DFT results

Formula; Symmetry; System; Functional; Median energy of the optical transitions [eV]
WO3; R-3c; -; DFT-HSE06; 5.202
α′-gallium sesquisulfide; Cc; -; TASK; 7.571
Ga2B2As3Sb; P1; -; DFT-r2SCAN; 4.285
In5Sb3S3; Pmm2; -; TM; 3.393
Cu2ZnZrSe4; I-42m; -; DFT-HSE06; 4.577
wurtzite-stannite CZGS; -; -; DFT-HSE06; 6.990
C40 moly disilicide; -; -; DFT (LDA); 2.887
TeSe3O8; Pm; -; RS-DDH; 8.928
AlGaSeSTe; Cc; -; mBJ; 6.032
BiMoN3; C2/c; -; DFT-HSE06; 4.460
MgAs2P2; P2_1/c; -; GW (G₀W₀@r²SCAN); 4.873
Ba2MgH6; P-3m1; -; DFT-HSE06; 7.242
RuAl3; P4_2/mnm; -; mBJ; 2.940
calcium dihydride (CaH2); Fm-3m; -; TM; 6.235
ScInCrWO8; P3m1; -; SCAN; 6.417
FrAg3S2; P-3m1; -; HSE06+BSE; 4.972
SrCaZr2O6; Pmn21; -; DFT-HSE06; 10.14
Mg2AgInS4; Fmm2; -; DFT-r2SCAN; 6.782
2H-SiC; P63mc; Sn substituting for Si, 1 in 24; MGGAC; 8.394
RbCsAu4As2; F222; -; rMGGAC; 2.813
InSiO3; P-31m; -; DD-r²SCANH; 12.15
cadmium(II) selenide (CdSe); P4_2/mnm; -; DFT-HSE06; 5.998
Ag2SnSTe2; Cmc2_1; -; DFT-HSE06; 4.337
Mg2AgGaSe4; I-42m; -; r²SCAN+rVV10; 6.042